Simulation summary

## ZrCu3Al2 (space group P6/mmm)
DFT (r2SCAN) results
Im ε_inter at ħω = 3 eV: 9.4
Im ε_inter at ħω = 5 eV: 12

## cubic Fr2RbAsF6 (space group Fm-3m)
hybrid DFT (HSE06) results
theoretical minimum direct energy gap: 5.91 eV
theoretical SOC-corrected band gap: 5.70 eV
theoretical minimum vertical band gap in the presence of SOC: 5.89 eV

## cubic La3SiBr3 (space group I4132)
hybrid DFT (HSE06) results
theoretical VBM–CBM gap: 0.00 eV

## SrPdAl (space group P4/nmm)
DFT (r2SCAN) results
Im ε_inter at ħω = 3 eV: 4.9
Im ε_inter at ħω = 5 eV: 3.3

## Sr3YAl8 (space group R3m)
DFT (r2SCAN) results
reflectance at 450 nm: 58 %
reflectance at 550 nm: 56 %
reflectance at 633 nm: 57 %
reflectance at 650 nm: 57 %

## rhombohedral Rh3InSnSe2 (space group R-3m)
DFT (r2SCAN) results
K0: 110 GPa

## monoclinic Ba2GdCl7 (space group P21/c)
r2SCAN+rVV10 results
magnetic moment: 0.70 μ_B/atom

## orthorhombic Ca3Ir2Zn9 (space group Immm)
DFT (r2SCAN) results
Im ε_inter at ħω = 3 eV: 8.7
Im ε_inter at ħω = 5 eV: 4.6

## triclinic Rb2PaNp3O12 (space group P-1)
r2SCAN+U results
Rb 4p PDOS per atom integrated over occupied states: 6.0
mean energy of the filled rubidium 4p states measured from the valence band edge: -10.23 eV
Pa 6d PDOS per atom integrated over occupied states: 1.5
mean energy of the filled protactinium 6d states measured from the valence band edge: -3.59 eV
Pa 5f PDOS per atom integrated over occupied states: 1.5
mean energy of the filled protactinium 5f states measured from the valence band edge: -2.27 eV

## orthorhombic ZrV2B4 (space group Immm)
DFT (r2SCAN) results
average Bader volume of Zr: 10.8 Å^3
average Bader volume of V: 9.6 Å^3
average Bader volume of B: 9.4 Å^3

## tetragonal MgPd4Au4 (space group I4/mmm)
DFT (r2SCAN) results
average volume per atom: 16.1 Å3/atom

## tetragonal YIrCuSi2 (space group I-4m2)
DFT (r2SCAN) results
zz component of the Y electric-field-gradient tensor in its principal axis system: -1.55 ×10²¹ V/m²
(Vxx − Vyy)/Vzz at the Y site: 0.00
zz component of the Cu electric-field-gradient tensor in its principal axis system: 2.94 ×10²¹ V/m²
(Vxx − Vyy)/Vzz at the Cu site: 0.00
absolute value of eQV_zz/h at the copper nucleus: 15.7 MHz
max. NQR freq. (Cu): 7.83 MHz

## monoclinic Zn2FeTaO6 (space group P21/m)
r2SCAN+U results
conduction-band effective mass: 11.00 m_e

## hexagonal Zr3Ni2AuAl3 (space group P-62m)
DFT (r2SCAN) results
electronic density of states at the Fermi level N(EF): 0.48 per eV per atom

## monoclinic SbO2F (space group Cc)
r2SCAN shifted to the HSE06 gap results
RI (long-wavelength limit): 1.85
optical dielectric constant: 3.41
n(589 nm): 1.89
long-wavelength refractive-index anisotropy: 0.103
birefringence (λ = 589 nm): 0.113
Abbe number: 24

## AgPSe4 (space group C2/c)
r2SCAN+rVV10 shifted to the HSE06 gap results
theoretical E_onset − Eg: 0.57 eV
direct absorption onset at α = 10 μm⁻¹: 2.53 eV
absorption coefficient at 589 nm from direct transitions: 3.3 per μm
ideal PCE at 0.5 μm absorber thickness (direct transitions only): 20.7 %

## orthorhombic IrSbS (space group Pca21)
DFT (r2SCAN) results
K0: 153 GPa

## tetragonal Rh8In (space group I4/mmm)
DFT (r2SCAN) results
real part of the dielectric function at 633 nm: -23
imaginary dielectric function ε2(633 nm): 29

## tetragonal CsKCa2Bi2 (space group P4mm)
r2SCAN+rVV10 results
⟨q_Bader⟩(Cs): 0.66 e
⟨q_Bader⟩(K): 0.77 e
⟨q_Bader⟩(Ca): 1.35 e
⟨q_Bader⟩(Bi): -2.07 e

## hexagonal La2Ir12P7 (space group P-6)
DFT (r2SCAN) results
average volume per atom: 15.3 Å3/atom

## orthorhombic AlPoCl (space group Pnnm)
r2SCAN+rVV10 results
in-plane conduction-band effective mass: 0.22 m_e
electron DOS effective mass: 0.35 m_e
NC (300 K): 5.1e+18 cm⁻³
energy of the next conduction band above the lowest one: 0.05 eV
hole effective mass mp*: 0.42 m_e
hole mass mh along the layers: 0.29 m_e

## La2Ir2Ga3 (space group C2/m)
DFT (r2SCAN) results
unscreened Drude ħω_p: 4.07 eV
minimum unscreened plasma energy over polarizations: 3.18 eV
first (lowest) plasmon energy: 13.51 eV
plasmonic quality factor −ε1/ε2 at 633 nm: 0.01
solar absorptance αs (opaque): 45 %
visible light transmittance of a 10 nm film: 30 %

## orthorhombic NiPd2B (space group Pmma)
DFT (r2SCAN) results
zz component of the Ni electric-field-gradient tensor in its principal axis system: -4.23 ×10²¹ V/m²
(Vxx − Vyy)/Vzz at the Ni site: 0.41
absolute value of eQV_zz/h at the nickel nucleus: 16.6 MHz
max. NQR freq. (Ni): 8.50 MHz
zz component of the B electric-field-gradient tensor in its principal axis system: 0.50 ×10²¹ V/m²
(Vxx − Vyy)/Vzz at the B site: 0.86

## monoclinic La3Rh2Sn4 (space group C2/m), tin-119 Mössbauer spectra
DFT (r2SCAN) results
mean IS (vs. CaSnO3 or SnO2): 1.93 mm/s